First-principles data

When Ir substituting for Ru (site 2 of 3) in La2Ru3CoGa4 in C222 (1 in 9) is calculated with DFT-PBEsol (remark: doubtful: the average over energy may be far from the value at the Fermi level itself, and can even change the other way), the DOS near EF (about ±0.4 eV) is 0.655 states/eV per atom.